## Mo3Al (Pm-3n), Re on Al's site
optB86b-vdW on r2SCAN geometries results
remark: not checked against measurements
dissolution energy of Re with elemental bulk Re and Al as reference states: 1.53 eV

## TaN (P-62m), Au on N's site
optB86b-vdW on r2SCAN geometries results
remark: not checked against measurements; may not be converged with the cell's size
Au impurity formation energy, referenced to bulk Au and N$_{2}$: 9.41 eV

## additional palladium atom in the amorphous W$_{64}$B$_{20}$N$_{16}$ matrix, initially placed in the largest voids and relaxed, averaged over sites
PBEsol on r2SCAN geometries results
remark: not checked against measurements; a learned potential made the glass
formation energy in the Pd-rich limit (bulk Pd reference): 0.67 eV

## iridium oxide (P4$_{2}$/mnm), bound Ar–vacancy pair, with the vacancy on the Ir site,, Ar adjacent to 6 O, incl. Ir vacancy formation, μ_Ar from Ar(g), μ_Ir from pure Ir
RPBE on rescaled r2SCAN geometries results
remark: not checked against measurements
heat of solution without zero-point correction: 7.50 eV
solution energy including r2SCAN zero-point energy: 7.55 eV

## zirconium carbide (Fm-3m), Pt$_{\mathrm{C}}$ defect
RPBE on r2SCAN geometries results
remark: not checked against measurements
defect formation energy of dissolved Pt, carbon chemical potential from diamond, Pt from its bulk: 3.23 eV

## amorphous TiSi$_{2}$O$_{6}$ network, one NH3 molecule, deepest energy well in a single cell, centered 2.3 Å from the closest atom of the undisturbed matrix, with a closest contact of 1.78 Å between H and O
PBE0-D3(BJ) on r2SCAN+rVV10 geometries results
remark: not checked against measurements; a learned potential made the glass; bonds of the glass change; counted from a lower form of the glass
incorporation energy relative to the isolated gas species (negative if bound): -1.34 eV

## nickel disilicide (Fm-3m), Hf$_{\mathrm{Ni}}$ defect, chemical-potential range limited by precipitation of the pure elements or by vacancies forming spontaneously, without other compounds as competing phases
r2SCAN meta-GGA results
remark: not checked against measurements
heat of solution of bulk hafnium at the Ni-rich limit: 2.77 eV
heat of solution of bulk hafnium at the Si-rich limit: 2.43 eV

## cobalt (Fm-3m), S–vacancy complex, FM, S coordinated by 12 Co, including the vacancy formation energy, relative to S$_{2}$ gas
RPBE results
remark: not checked against measurements
heat of solution without zero-point correction: 0.45 eV

## additional hafnium atom in the amorphous TiB$_{2}$ matrix, initially placed in the largest voids and relaxed, averaged over sites
RPBE on r2SCAN geometries results
remark: not checked against measurements; a learned potential made the glass; the glass settled further at some sites
formation energy in the Hf-rich limit (bulk Hf reference): -1.00 eV

## MoN (Pnma), interstitial Ge
PBEsol on r2SCAN geometries results
remark: not checked against measurements; the perfect host can distort, which makes this less sure; it pushes an atom of N off its site
Ge defect formation energy (reference: elemental bulk Ge): 6.88 eV

## dimolybdenum carbide (Pbcn), Ir$_{\mathrm{C}}$ defect
PBEsol on r2SCAN geometries results
remark: not checked against measurements
defect formation energy of dissolved Ir, carbon chemical potential from diamond, Ir from its bulk: 5.34 eV

## tungsten mononitride (Pm-3m), bound C–vacancy pair, with the vacancy on the W site,, 5 W in the C coordination shell, counting W vacancy formation relative to pure W, C supplied by CH$_{4}$ with loss of H$_{2}$
r2SCAN+rVV10 on rescaled r2SCAN geometries results
remark: not checked against measurements
heat of solution without zero-point correction: 4.58 eV
solution energy including r2SCAN zero-point energy: 4.04 eV